Simulation summary

crystal & functional & lattice parameter along the a axis [angstrom] & c [angstrom] & experiment \\
\hline
chalcopyrite As2CdSi & rVV10 & 6.007 & 11.134 & a = 5.884, c = 10.882 Å (chalcopyrite, 298 K) \\